Computed values

compound	case	method	remark	quadrupole coupling C_Q of ⁶⁷Zn [MHz]
amorphous InGaZnO4 (a-InGaZnO4)	Zn atom (bonded to 5 O at 1.95 to 2.37 Å), defect-free, quenched sample 7	r2SCAN with semicore states	such values missed their lab check; a learned potential made the glass; the sign means little, as η is near 1	14.1